DFT results

formula, symmetry, system, theory, remark, result
La₂NdCuAl₂O₉, Imma, -, DFT (r2SCAN), -, formation energy -3.1 eV/atom
Nb₄WSi₃, I4/mcm, dilute Cu impurity, DFT (r2SCAN), -, heat of solution of Cu 0.39 eV; heat of solution of Cu at saturation 0.55 eV; change of volume by one atom of Cu -0.2 Å³; excess of the heat at saturation over that from the element 0.16 eV
Pt₃AlGeSi(201̄), P2₁/c, -, DFT (r2SCAN), -, work function 4.6 eV
BaTm₂O₄, Pnma, -, hybrid DFT (HSE06), 4f levels left out, calculated band gap 4.8 eV
Mn₃Al, I4/mmm, -, DFT (r2SCAN), -, formation energy -0.2 eV/atom
ScNi₃, P4₁2₁2, elements: metals, DFT (r2SCAN), -, energy of the cheapest swap of two unlike atoms 0.11 eV
CuIn₂AsTe₂, I4̄m2, -, r2SCAN+rVV10, -, bulk modulus 55 GPa
Cs4In3AlSi2P8, P222, -, hybrid DFT (HSE06), -, calculated least direct gap 2.15 eV
La₂BiTaO₇(011), Cmcm, "atoms: as cut, against: InP", "band alignment (HSE06, as a correction to r2SCAN+rVV10)", -, barrier for electrons from InP by HSE06 0.62 eV; barrier for holes from InP by HSE06 1.49 eV; limiting barrier from InP by HSE06 0.62 eV
AgCd3Te4, I-42m, -, r2SCAN+rVV10, -, shear modulus 8 GPa; Young's modulus 22 GPa
Cr3VO6, R-3, (11-26) surface, r2SCAN+U, -, surface energy 1.9 J/m2
ordered ZrGe₀.₇₅Si₁.₂₅(116), I4̄m2, -, DFT (r2SCAN), -, work function 4.3 eV
ilmenite magnesium metastannate, -, -, hybrid DFT (HSE06), -, magnetic moment 0.0 μB/atom
Zr₆ON₂(013), Pnnm, -, DFT (r2SCAN), -, surface energy 2.5 J/m2
Sr₂ZnGe, P2₁/m, -, DFT (r2SCAN), -, density 4.37 g/cm³; energy above competing phases 38 meV/atom; cohesive energy 2.74 eV/atom
LiTlZnO₃, C222₁, -, r2SCAN+rVV10, -, shear modulus 21 GPa; Young's modulus 59 GPa
Ca2CuO2Cl, R-3m, -, DFT (r2SCAN), -, magnetic moment 0.0 μB/atom
Sr2PbSnTe4, R-3m, -, DFT (r2SCAN), -, formation energy -1.2 eV/atom
BaGa₄O₇, C2/c, -, "the study of doping limits (r2SCAN, against HSE06's band edges)", -, n-type doping limit below the conduction-band bottom -0.22 eV
TaNbS₃, Cmc2₁, -, DFT (r2SCAN), -, largest atomic moment 0.86 μB; magnetisation 0.00 T; size of the spin polarisation at Fermi level 0.00 %; lead of parallel spins over the best other order -116 meV per magnetic atom
ordered ErSb₀.₂₅As₀.₇₅, Pm3̄m, -, r2SCAN+rVV10, 4f levels left out, calculated band gap 0.0 eV
CdAlSbTe, Pmn2₁, -, hybrid DFT (HSE06), -, calculated least direct gap 1.84 eV; calculated band gap with spin-orbit coupling 1.61 eV
lithium boron nitride, P2₁/c, -, DFT (r2SCAN), -, bulk modulus 65 GPa
Zr₁₆Nb₃N₁₉, R3̄, -, DFT (r2SCAN), -, density 7.39 g/cm³; energy above competing phases 47 meV/atom; cohesive energy 7.11 eV/atom; states at Fermi level 0.33 per eV per atom